Computed values

Ag₄ICl₈ (space group C2/m, no. 12) by r2SCAN+rVV10 → V_zz(I) -170 ×10²¹ V/m², η_Q(I) 0.01, size of the I NMR quadrupolar coupling C_Q 2831 MHz, highest ν_NQR(I) 849 MHz
CsBa₂At₅ (space group Immm, no. 71) by r2SCAN+rVV10 → V_zz(Cs) -2.62 ×10²¹ V/m², η_Q(Cs) 0.45, size of the Cs NMR quadrupolar coupling C_Q 0.217 MHz, highest ν_NQR(Cs) 0.046 MHz, V_zz(Ba) -4.16 ×10²¹ V/m², η_Q(Ba) 0.83